Formula & Symmetry & Case & Theory & Remark & Defect formation energy [eV] \\
\hline
MgPdCuO₄ & Imma & neutral Mg-on-Pd antisite (Mg_Pd), 28 atoms per supercell, pure elements as reference & MS-PBEl & doubtful: it includes the strain energy of another functional's geometry & -3.8 \\
ScPt2Zn2Ga2 & R-3m & neutral Sc-on-Ga antisite, 28-atom cell, from the pure elements & r²SCAN & - & -1.0 \\
ordered Ta₀.₅Nb₀.₅Ru₂Co & P4/mmm & neutral Ta-on-Nb antisite (Ta_Nb), 32 atoms per supercell, pure elements as reference & r2SCAN+rVV10 & doubtful: it includes the strain energy of another functional's geometry & -0.2 \\
HfZr₂Pd & P4/mmm & neutral Pd-on-Zr antisite (Pd_Zr), 32 atoms per supercell, pure elements as reference & r2SCAN-L & doubtful: it includes the strain energy of another functional's geometry & -0.3 \\
CaCu₂Al & P6₃/mmc & neutral Cu vacancy defect (Vac_Cu), 32 atoms per supercell, pure elements as reference & SevenNet-l3i5 (machine-learned potential) & - & 0.7 \\
K₃Ta₂FeO₉ & P3̄m1 & neutral K vacancy defect (Vac_K) (site 2 of 2), 30 atoms per supercell, pure elements as reference & r²SCAN & - & 4.7 \\
ordered InP₀.₅As₀.₂₅Sb₀.₂₅ & P4̄m2 & neutral As-on-P antisite (As_P), 32 atoms per supercell, pure elements as reference & HSE06 & - & -0.1 \\
Sc₂Ni₃Sn₂ & R3m & neutral Sc vacancy defect (Vac_Sc) (13-fold site), 28 atoms per supercell, pure elements as reference & HSE06 & doubtful: it includes the strain energy of another functional's geometry & 3.7 \\